Calculated properties

formula  functional  remark  log₁₀ of the upper limit on doping in cm⁻³
SnO:Na ([Na] = 10^19.6 cm⁻³, growth temperature 700 °C, anion share 1)  Ours   (r2SCAN)  in holes, at the solubility limit  20.15